First-principles data

DFT (r2SCAN) run on single S atom adsorbed on the fcc Cu(100) surface in each periodic cell, simulation cell covering 102 Å² of surface finished: mean Cu-S bond length between added atoms and the substrate = 2.26 Å